{"formula": "K2P4O11", "sg": "P1", "xc": "DFT (r2SCAN)", "computed minimum direct band gap [eV]": 5.92}
{"formula": "Cs2SnOSe2", "sg": "C2/m", "xc": "r2SCAN+rVV10", "computed minimum direct band gap [eV]": 2.32}
{"formula": "Tl2TcI6", "sg": "Fm-3m", "xc": "hybrid DFT (HSE06)", "computed minimum direct band gap [eV]": 1.46}
{"formula": "AgSi2AsS6", "sg": "C2/c", "xc": "hybrid DFT (HSE06)", "computed minimum direct band gap [eV]": 1.68}
{"formula": "KClO4", "sg": "I41/a", "measured": "KClO4 (Pnma): band gap = 6.0 eV (approximate value)", "xc": "hybrid DFT (HSE06)", "computed minimum direct band gap [eV]": 7.57}
{"formula": "Cs2LiFeO4", "sg": "I-4m2", "xc": "DFT (r2SCAN)", "computed minimum direct band gap [eV]": 0.88}
{"formula": "CsLiLu2O4", "sg": "R-3m", "xc": "hybrid DFT (HSE06)", "computed minimum direct band gap [eV]": 4.36, "density [g/cc]": 7.88, "formation energy ΔE_cp relative to the most competing phases [meV atom⁻¹]": 73}
{"formula": "Cs2InSbCl6", "sg": "Fm-3m", "xc": "hybrid DFT (HSE06)", "computed minimum direct band gap [eV]": 0.74}